Relaxed structures from a DFT study of W substituting for Si at the coherent interface of C54 TiSi2(001) with O-terminated α-quartz SiO2(0001)

They can include metastable forms and reference structures, such as a clean host or a free molecule. Learned potentials proposed many of the starting structures, and made any amorphous part.

A slab (O36Si52Ti19W, net moment 0.8 μB), relaxed in r2SCAN with the first 18 atoms held:
108
Lattice="7.1153 4.1324 0 -7.1577 4.1324 0 0 0 37.04" pbc="T T F"
Si -4.676 4.954 15.169
Si 0.068 4.98 15.175
Si 4.831 4.99 15.181
O -5.15 3.595 15.866
O -0.385 3.609 15.864
O 4.371 3.619 15.863
O 2.377 1.972 16.343
O -2.396 1.996 16.363
O -0.05 6.122 16.351
Ti -0.74 3.095 17.642
Ti 4.021 3.1 17.641
Ti 1.616 7.224 17.646
Si -3.191 1.908 17.869
Si 1.578 1.91 17.852
Si -0.834 6.043 17.862
Si -0.539 0.388 18.054
Si -2.941 4.523 18.057
Si 1.821 4.516 18.051
O -0.459 1.627 6.486
O -2.864 5.768 6.491
O 1.908 5.769 6.487
O -0.682 2.888 7.469
O 4.078 2.896 7.477
O 1.686 7.029 7.473
Si -0.055 1.504 8.046
Si 2.308 5.642 8.047
Si -2.457 5.641 8.05
O 1.452 1.465 8.558
O -0.948 5.594 8.556
O 3.814 5.597 8.563
O -0.905 0.632 9.107
O -3.309 4.774 9.113
O 1.453 4.772 9.105
Si -4.786 4.984 9.725
Si -0.024 4.98 9.72
Si 4.735 4.978 9.726
O -5.323 3.572 10.292
O -0.554 3.565 10.285
O 4.198 3.567 10.294
O -2.348 1.848 10.998
O 2.394 1.857 10.996
O 0 5.982 10.993
Si -1.418 3.038 11.551
Si 3.328 3.042 11.558
Si 0.926 7.173 11.555
O 0.027 0.053 12.186
O -2.357 4.189 12.173
O 2.397 4.194 12.188
O -0.422 2.546 12.726
O 4.318 2.539 12.733
O 1.922 6.679 12.729
Si 0.103 1.162 13.361
Si -2.298 5.289 13.355
Si 2.457 5.301 13.365
O 1.61 1.32 13.903
O -0.797 5.472 13.904
O 3.959 5.484 13.914
O -3.164 4.827 14.639
O 1.584 4.858 14.649
O -0.771 0.734 14.65
Ti -4.347 5.245 20.004
Ti 0.412 5.246 20.002
Ti 5.173 5.239 20.008
Si 0.425 2.512 20.05
Si -1.961 3.82 20.086
Si 2.795 3.817 20.09
Si -1.977 6.641 20.063
Si 2.774 6.636 20.059
Si 0.394 7.947 20.085
Ti 0.43 1.116 22.191
Si -1.909 2.488 22.19
Si 2.843 2.491 22.203
Si -4.382 3.847 22.165
Si 5.145 3.848 22.199
Si 0.372 3.853 22.17
Ti -1.975 5.244 22.207
Ti 2.79 5.237 22.208
Si 0.438 6.631 22.208
Si -0.811 1.749 24.318
Ti -3.151 3.175 24.294
Ti 1.599 3.182 24.315
Si -5.506 4.584 24.301
Si -0.764 4.587 24.337
Si 1.56 5.895 24.321
Si 4.005 4.549 24.361
Si -3.188 5.913 24.372
Ti -0.796 7.292 24.378
Si 1.628 1.791 26.41
Ti -0.831 3.189 26.399
Si -3.232 4.534 26.437
Si 3.901 5.94 26.446
Ti 1.563 7.301 26.415
Si -0.709 0.431 26.524
Si 1.667 4.576 26.486
Ti 4.036 3.151 26.579
Si -0.768 5.866 26.555
Si 0.368 2.477 28.436
Si -4.011 2.9 28.517
Ti -1.913 1.414 28.623
Si -6.456 3.763 28.621
Si 2.932 4.158 28.648
W -1.932 4.727 28.554
Ti 0.575 5.25 28.743
Ti -4.448 5.501 28.672
Si -1.861 7.143 29.145
Si 1.58 3.176 30.382
Si -0.888 3.351 30.372
Ti 0.004 0.996 30.485

A slab (O36Si52Ti19W, net moment 0.2 μB), relaxed in r2SCAN with the first 18 atoms held:
108
Lattice="7.1153 4.1324 0 -7.1577 4.1324 0 0 0 37.04" pbc="T T F"
Si -4.676 4.954 15.169
Si 0.068 4.98 15.175
Si 4.831 4.99 15.181
O -5.15 3.595 15.866
O -0.385 3.609 15.864
O 4.371 3.619 15.863
O 2.377 1.972 16.343
O -2.396 1.996 16.363
O -0.05 6.122 16.351
Ti -0.74 3.095 17.642
Ti 4.021 3.1 17.641
Ti 1.616 7.224 17.646
Si -3.191 1.908 17.869
Si 1.578 1.91 17.852
Si -0.834 6.043 17.862
Si -0.539 0.388 18.054
Si -2.941 4.523 18.057
Si 1.821 4.516 18.051
O -0.459 1.627 6.486
O -2.864 5.768 6.491
O 1.909 5.769 6.486
O -0.681 2.889 7.469
O 4.079 2.896 7.476
O 1.687 7.029 7.472
Si -0.055 1.505 8.046
Si -2.457 5.641 8.05
Si 2.308 5.642 8.047
O 1.453 1.465 8.557
O -0.947 5.594 8.556
O 3.814 5.598 8.563
O -0.905 0.633 9.106
O -3.309 4.774 9.113
O 1.453 4.773 9.105
Si -4.786 4.985 9.725
Si -0.024 4.981 9.72
Si 4.735 4.978 9.726
O -5.323 3.573 10.292
O -0.554 3.565 10.284
O 4.198 3.567 10.294
O -2.348 1.848 10.998
O 2.395 1.857 10.996
O 0 5.983 10.993
Si -1.418 3.039 11.551
Si 3.328 3.042 11.558
Si 0.926 7.174 11.555
O 0.027 0.053 12.186
O -2.357 4.189 12.173
O 2.397 4.194 12.188
O -0.422 2.546 12.726
O 4.318 2.539 12.733
O 1.922 6.68 12.729
Si 0.103 1.163 13.361
Si -2.299 5.29 13.355
Si 2.457 5.301 13.365
O 1.61 1.321 13.904
O -0.797 5.472 13.904
O 3.959 5.485 13.915
O -3.164 4.827 14.638
O 1.584 4.859 14.649
O -0.771 0.734 14.65
Ti -4.344 5.244 20.008
Ti 0.415 5.244 20.001
Ti 5.173 5.244 20.006
Si -4.334 2.506 20.067
Si 0.424 2.507 20.054
Si -1.959 3.82 20.086
Si 2.794 3.82 20.092
Si -1.979 6.642 20.06
Si 0.396 7.949 20.084
Ti 0.439 1.106 22.199
Si -1.913 2.493 22.198
Si 2.85 2.483 22.208
Si -4.368 3.848 22.183
Si 0.393 3.849 22.169
Si 5.139 3.858 22.182
Ti -1.963 5.246 22.204
Ti 2.796 5.238 22.22
Si 0.45 6.617 22.196
Si -0.806 1.75 24.317
Ti -3.148 3.17 24.333
Ti 1.601 3.162 24.321
Si -5.492 4.565 24.328
Si -0.741 4.559 24.307
Si 1.567 5.909 24.349
Ti -0.79 7.293 24.309
Si 4.023 4.569 24.365
Si -3.199 5.896 24.354
Si -0.674 0.39 26.439
Ti -0.813 3.179 26.418
Si -0.783 5.896 26.438
Si 1.597 1.78 26.463
Ti -5.526 3.189 26.51
Ti 3.995 3.157 26.505
Si -3.172 4.519 26.514
Si 1.609 4.542 26.461
Si 3.88 5.98 26.561
Si 0.355 2.473 28.447
Ti -1.832 1.073 28.535
Si 2.839 4.202 28.549
Si -1.77 6.544 28.537
Si -2.037 3.886 28.633
Ti 0.409 5.177 28.651
Ti -4.344 5.42 28.659
W -4.34 2.639 28.861
Si 0.46 7.885 28.909
Si 1.623 3.22 30.288
Ti -0.14 1.487 30.633
Si -2.534 2.449 30.588

A slab (O36Si52Ti19W, net moment 0.7 μB), relaxed in r2SCAN with the first 18 atoms held:
108
Lattice="7.1153 4.1324 0 -7.1577 4.1324 0 0 0 37.04" pbc="T T F"
Si -4.676 4.954 15.169
Si 0.068 4.98 15.175
Si 4.831 4.99 15.181
O -5.15 3.595 15.866
O -0.385 3.609 15.864
O 4.371 3.619 15.863
O 2.377 1.972 16.343
O -2.396 1.996 16.363
O -0.05 6.122 16.351
Ti -0.74 3.095 17.642
Ti 4.021 3.1 17.641
Ti 1.616 7.224 17.646
Si -3.191 1.908 17.869
Si 1.578 1.91 17.852
Si -0.834 6.043 17.862
Si -0.539 0.388 18.054
Si -2.941 4.523 18.057
Si 1.821 4.516 18.051
O -0.459 1.625 6.483
O -2.865 5.766 6.488
O 1.909 5.769 6.484
O -0.681 2.886 7.465
O 4.079 2.895 7.473
O 1.686 7.029 7.47
Si -0.055 1.502 8.043
Si -2.457 5.64 8.047
Si 2.308 5.642 8.045
O 1.452 1.464 8.556
O -0.947 5.591 8.552
O 3.814 5.598 8.561
O -0.906 0.631 9.104
O -3.309 4.773 9.11
O 1.453 4.772 9.102
Si -4.786 4.984 9.723
Si -0.024 4.98 9.717
Si 4.735 4.978 9.723
O -5.322 3.572 10.29
O -0.554 3.565 10.283
O 4.197 3.567 10.292
O -2.348 1.847 10.996
O 2.395 1.856 10.994
O 0 5.983 10.989
Si -1.417 3.038 11.549
Si 3.329 3.041 11.556
Si 0.926 7.173 11.553
O 0.028 0.053 12.185
O -2.356 4.188 12.172
O 2.397 4.192 12.188
O -0.422 2.545 12.724
O 4.319 2.538 12.731
O 1.922 6.678 12.727
Si 0.103 1.161 13.36
Si -2.298 5.289 13.354
Si 2.457 5.3 13.364
O 1.61 1.32 13.904
O -0.797 5.472 13.904
O 3.959 5.484 13.915
O -0.771 0.733 14.649
O -3.164 4.828 14.638
O 1.583 4.858 14.648
Si 0.42 2.505 20.05
Ti -4.344 5.245 20.006
Ti 0.414 5.248 20.001
Ti 5.174 5.242 20.008
Si -4.337 2.512 20.064
Si -1.964 3.817 20.087
Si 2.798 3.824 20.087
Si -1.977 6.646 20.061
Si 0.396 7.95 20.085
Ti 0.441 1.109 22.196
Si -1.915 2.486 22.195
Si 2.854 2.492 22.191
Si 5.145 3.849 22.186
Si -4.382 3.852 22.185
Si 0.383 3.855 22.164
Ti -1.969 5.238 22.203
Ti 2.788 5.243 22.206
Si 0.436 6.629 22.205
Si -0.78 1.762 24.331
Ti -3.152 3.169 24.322
Ti 1.608 3.176 24.293
Si -0.74 4.56 24.302
Si 4.019 4.584 24.332
Si -3.191 5.901 24.335
Si 1.571 5.945 24.343
Si -5.506 4.601 24.36
Ti -0.789 7.309 24.35
Ti -0.727 3.155 26.425
Si 1.603 4.55 26.415
Si 1.707 1.85 26.453
Ti -5.542 3.234 26.525
Ti 4.068 3.164 26.46
Si -3.12 4.517 26.486
Si 6.341 4.573 26.493
Si -0.758 5.893 26.476
Si 3.895 5.922 26.484
Si 2.668 3.789 28.438
W 0.29 1.644 28.483
Si -1.88 3.883 28.629
Ti 0.395 4.954 28.645
Si -1.87 6.405 28.562
Si 2.603 6.379 28.607
Ti -4.272 5.117 28.713
Ti 4.984 5.056 28.689
Si 0.32 7.52 29.01
Si 1.669 2.905 30.298
Si -3.24 3.051 30.361
Ti -0.763 2.834 30.661
